Computed values

monoclinic SnGeSiS6 (P21/c) | r2SCAN+rVV10 | volume per atom: 23.4 A^3/atom
monoclinic IrY2Se5 (P21/m) | a learned potential, on a structure that the potential relaxed and DFT didn't | equilibrium volume V_0 from ML force field relaxation only (no DFT relaxation): 23.70 A^3/atom | MLIP formation energy (MLIP-relaxed structure, no DFT relaxation): -1.358 eV per atom | MLP-predicted formation energy with respect to competing phases for a structure relaxed by the MLP only, without DFT: 167 meV/atom
trigonal cesium telluride (Cs2Te) (P-3m1) | r2SCAN | density: 3.94 g/cm^3 | atomization energy per atom: 2.33 eV per atom; vs experiment: Cs2Te (Pnma): density 4.3 g/cm³ (pycnometric)
rhombohedral TiGa2BaO6 (R3m) | r2SCAN | volume per atom: 11.5 A^3/atom
CaFeScO4 (P21/m) | r2SCAN+U | volume per atom: 11.2 A^3/atom
tetragonal AlZn2Au4Ag (P4/mmm) | r2SCAN+rVV10 | total magnetic moment per atom: 0.00 μB/atom
tetragonal MgSc3Si (P4/nmm) | r2SCAN (remark: the magnetic order is undecided) | max. atomic moment: 0.12 μ_B | saturation magnetisation μ_0M_s: 0.04 T | Fermi-level spin polarization magnitude: 21 % | FM stabilisation energy against the most favourable competing order: 3 meV per magnetic atom
orthorhombic dihafnium nitride (Hf2N) (Pnnm) | r2SCAN | volume per atom: 15.3 A^3/atom
tetragonal Zn2PdNb (P4/mmm) | r2SCAN | density: 9.18 g/cm^3 | energy above the convex hull of competing phases: 84 meV/atom | atomization energy per atom: 3.68 eV per atom | Fermi-level density of states: 0.39 per eV per atom
monoclinic TiCu3O4 (C2/m) | r2SCAN+U | volume per atom: 11.9 A^3/atom
orthorhombic NbAl2O5 (Pnnm) | r2SCAN | total magnetic moment per atom: 0.00 μB/atom
triclinic W2BaO7 (P-1), ISPIN = 1 | r2SCAN | ΔE_f: -2.60 eV per atom
tetragonal RuCrO4 (I41md) | r2SCANh | max. atomic moment: 2.27 μ_B | saturation magnetisation μ_0M_s: 0.00 T
anti-Ruddlesden–Popper Ba4As2O (I4/mmm), (001)-oriented surface | r2SCAN+rVV10 | E_surf: 0.51 J/m^2
orthorhombic lanthanum dititanate (Cmc21) | HSE06 | computed lowest direct bandgap: 4.61 eV | computed band gap with SOC: 4.44 eV; vs experiment: La2Ti2O7 (monoclinic perovskite, P21): band gap 3.8 eV
tetragonal FeMoSr (P4/nmm) | r2SCAN | computed band gap E_g: 0.00 eV
monoclinic Al2Co2S5 (P2/c) | r2SCAN+rVV10 | density: 3.32 g/cm^3 | energy above the convex hull of competing phases: 123 meV/atom | atomization energy per atom: 4.46 eV per atom | Fermi-level density of states: 0.06 per eV per atom
tetragonal GaNaSe2 (I4/mcm), (110)-oriented surface | r2SCAN+rVV10 | E_surf: 0.31 J/m^2
monoclinic SnMgY2O6 (P21/c), ISPIN = 1 | r2SCAN+U+rVV10 | volume per atom: 11.9 A^3/atom
cubic SrKCsSi4 (P213) | r2SCAN | computed band gap E_g: 1.96 eV
orthorhombic AuYBaTeSe2 (Cmcm) | r2SCAN+rVV10 | volume per atom: 28.8 A^3/atom
tetragonal AlFeB (I41/amd) | r2SCAN | density: 5.15 g/cm^3 | energy above the convex hull of competing phases: 100 meV/atom | atomization energy per atom: 4.99 eV per atom | Fermi-level density of states: 0.20 per eV per atom
CrRh3O6 (R3) | HSE06 (remark: the magnetic order is undecided) | total magnetic moment per atom: 0.30 μB/atom
tetragonal HfInAuF6 (P-42m) | r2SCAN | volume per atom: 18.3 A^3/atom
orthorhombic AlMn9Nb3Sc2 (Imma) | PBEsol | elastic shear modulus: 68 GPa | Young's modulus E: 183 GPa
KRuO3 (R-3) | r2SCAN | max. atomic moment: 1.37 μ_B | saturation magnetisation μ_0M_s: 0.00 T | FM stabilisation energy against the most favourable competing order: -262 meV per magnetic atom
BiSc3O6 (Pc) | r2SCAN+rVV10 | volume per atom: 12.3 A^3/atom
tetragonal VFeF5 (P42/mnm) | r2SCAN+U | total magnetic moment per atom: 0.00 μB/atom
monoclinic IrAuO4 (C2/c) | r2SCAN | volume per atom: 11.7 A^3/atom
BaSnSb2S6 (P63/mmc) | r2SCAN | computed lowest direct bandgap: 0.93 eV
monoclinic MgV2O10P2 (C2/m) | r2SCAN+U | max. atomic moment: 0.72 μ_B | saturation magnetisation μ_0M_s: 0.00 T | FM stabilisation energy against the most favourable competing order: -1 meV per magnetic atom
monoclinic InCuBa2S4 (P21/m) | r2SCAN | total magnetic moment per atom: 0.00 μB/atom